{"compound": "NiNb2O6", "space_group": "Pbcn", "method": "rev-vdW-DF2", "formation energy [eV per atom]": -2.38}